Computed values

compound & theory & remark & result \\
\hline
adsorbed BF + adsorbed H → adsorbed HF + adsorbed B over Ir(111) & rev-vdW-DF2 & the saddle is only one stage's, and another may be higher; DFT didn't follow the whole path & B-F separation at the saddle point for the dissociating bond 1.70 Å; d(F–H) at the transition state for the incipient bond 1.00 Å; absolute value of the transition-state imaginary frequency, frozen slab 151 cm^-1; q_Bader(ads) at the TS 0.56 e; ZPE(TS) − ZPE(reactant state) 0.00 eV \\
elementary step BHF* + * → BH* + F* on Mo(321) & rev-vdW-DF2 & - & B-F separation at the saddle point for the dissociating bond 1.90 Å; absolute value of the transition-state imaginary frequency, frozen slab 281 cm^-1; q_Bader(ads) at the TS -1.11 e; ZPE(TS) − ZPE(reactant state) -0.03 eV \\